DFT results

compound	case	theory	transition-state interatomic distance of the C–O bond made in the reaction [Å]	transition-state interatomic distance of the H–O bond made in the reaction [Å]	TS bond length of the C–H bond that is cleaved [Å]	minimum possible magnitude of the imaginary frequency at the saddle point [cm⁻¹]
hydroxylated β-Ga2O3(010) with 5.8 terminal and 5.8 bridging OH/nm²	reaction O-GaEt2* + O3 → O-GaEt(CH2CH2-OOOH)* (oxidant's insertion; following O-H* + GaEt3 → O-GaEt2* + C2H6; the grafted Ga is bonded to one O and one OH of the surface), slab model with a 1.37 nm² lateral cell	r2SCAN+rVV10	3.27	1.25	1.30	794